Simulation summary

Al on an interfacial Si site (coincidence interface, Si-terminated CoSi2(111) / Ru(0001)), substituting on the most compressed Si site, one solute atom per 0.86 nm², matched at 7:13 surface cells, rotated by 5.2°, Ru strained by 2% and 2%
functional: r²SCAN
remark: not checked against measurements; an idealized interface, with no sites tried inside the Ru
bulk-to-segregation-site energy difference for the solute, substitutional in bulk CoSi2 as reference (negative = exothermic segregation): 0.23 eV